Calculated properties

NbZn16 (space group Cmcm)
functional: rev-vdW-DF2
remark: not checked against measurements
ΔfH at T = 298 K within the harmonic approximation: -0.035 eV atom⁻¹

polar o-ZrO₂ with 3.12% of the cations replaced by Cd and 1.56% of the O sites left vacant as compensation, stress-free, one quasi-random Zr31CdO63 cell, lowest unconstrained path found for polarization reversal in 32 formula units
functional: HSE06 on r²SCAN+rVV10 geometries
theoretical bandgap energy (at the transition state): 5.15 eV

gas-phase dissociative ionization e⁻ + MoO2Cl(OiPr) → MoO2Cl⁺ + OiPr + 2 e⁻
functional: ωB97M-V//ωB97X-D3(BJ)
remark: not checked against measurements
0 K thermochemical threshold energy: 13.63 eV

reaction MoOCl4(g) + 3 SiH4(g) → Mo(s) + 2 SiCl2(g) + SiH3OH(g) + 4 H2(g)
functional: ωB97M(2) with measured sublimation enthalpies
remark: the same calculation in ωB97M-V missed its lab check
heat of reaction at 298 K (ΔH): -1.16 eV

diamond cubic Si (space group Fd-3m), As on Si's site next to Se on Si's site, net spin 0 μB at charge +1 and 1 μB at charge 0
functional: HISS
remark: this method missed its lab check
(+/0) donor level above the valence band: 1.29 eV
(+/0) donor level below the conduction band: 0.13 eV

4H-SiC, chlorine replacing carbon, 4H polytype, charge +2, spin 1/2, on the hexagonal site of C, about Cs symmetry
functional: HSE06
net unpaired spin on all carbon atoms combined: 0.27 electrons
net unpaired spin on all chlorine atoms combined: 0.02 electrons
net unpaired spin on all silicon atoms combined: 0.71 electrons

gaseous BHMeCl, name: chloro(methyl)borane
functional: CCSD(T)//ωB97X-D3(BJ)
remark: not checked against measurements; the ion is at best metastable
adiabatic electron affinity EA_ad: -0.26 eV
anion vertical electron detachment energy (VEDE): 0.44 eV

Ru(0001) with 1.0 F/nm² on the terrace, etch step *RuO + *F → RuOF(g) (the Ru is an adatom, and takes F from the terrace), 1.01 nm² cell
functional: r²SCAN+rVV10
remark: the saddle may be that of another motion
net Bader charge on the reacting F atom at the saddle point: -0.66 e

the gas-phase reaction MoO2Cl2(PH3) → MoO2Cl2 + PH3
functional: ωB97M(2)//PBE0-D3(BJ)
remark: this method missed its lab check
bond-breaking enthalpy at 298 K: 22.4 kJ mol⁻¹

gaseous GeMeI⁻, doublet, anion of: iodo(methyl)germanium
functional: ωB97X-D3(BJ)
interatomic distance d(Ge-C): 2.033 Å
interatomic distance d(Ge-I): 2.701 Å
C–Ge–I valence angle: 93 degrees

bare NiSi(010), in the setting Pnma, whose b is the shortest axis, Cl atom (in Cl4W; bonded to W, and to Ni of the surface; one of 2 alike) of reacted WCl6 (split into Cl4W (on Ni and Si) and 2 × Cl (on Si)), coverage 0.89 per nm²
functional: PBEsol ΔSCF on r²SCAN+rVV10 geometries
remark: its lab check passed, but had no case like this; the thin slab distorts; the surface is metastable, as it has a lower form; other products may be lower
BE(Cl 2p3/2) relative to the Fermi edge with single-line experimental calibration: 198.53 eV

bare bixbyite In2O3(111), reaction InCl3* + NH3(g) → InCl3(NH3)* at a top In atom (originally bonded to 5 O), 1.78 nm² cell
functional: r²SCAN+rVV10
remark: not checked against measurements; a state may be metastable; the last uptake includes an O atom's return to its site
reaction energy of ligand uptake: -1.03 eV

tetragonal P42/nmc Hf₀.₅Zr₀.₅O₂ with In and Ta substituting 12.5% and 12.5% of the cations, respectively, stress-free, one quasi-random Hf12Zr12In4Ta4O64 cell
functional: r²SCAN+rVV10
V/N_cation: 33.60 Å^3

the gas-phase reaction YF3 → YF2 + F
functional: CCSD(T)//PBE0-D3(BJ)
remark: not checked against measurements
bond-breaking enthalpy at 298 K: 644.9 kJ mol⁻¹

bare W(110) versus amorphous SiO2 with 4.1 OH per nm², initial uptake of bis(cyclopentadienyl)dimethylhafnium after the inhibitor 3-hexyne (100 Pa; a full layer wherever it stays), precursor at 10 Pa
functional: transition-state theory on r²SCAN+rVV10 (no better than guessing on published processes)
remark: this method missed its lab check on sticking probabilities; first steps on ideal surfaces, not a film's selectivity; one patch of a glass that a learned potential made; the slab has a lower form; this approach missed its lab check on selectivity; uptake on W(110) may be too low
decadic logarithm of the uptake rate ratio r(W(110))/r(SiO₂) at 150 °C: -36.6
decadic logarithm of the uptake rate ratio r(W(110))/r(SiO₂) at 250 °C: -31.1
decadic logarithm of the uptake rate ratio r(W(110))/r(SiO₂) at 350 °C: -27.4

reaction Sc(C2H5)Cp2* → ScCp2* + C2H5* on Al/Sc-terminated Al3Sc(111)
functional: optB88-vdW//rev-vdW-DF2
remark: this method puts whole depositions too far uphill
surface reaction energy ΔE, each adsorbate in its own cell: -0.40 eV